Computed values

[HSE06] beta-Ba3Ge4: computed VBM–CBM gap = 0.32 eV
[r2SCAN+U] MgFeScO4 in Imma: computed VBM–CBM gap = 3.15 eV